crystal	system	theory	calculated lowest direct bandgap [eV]
WTe2 (tungsten telluride)	isolated sheet	PBE0@PBE	2.101
SnSe2 (tin(IV) selenide)	isolated sheet, lattice parameters set to SnS2 values	GLLB-SC	1.715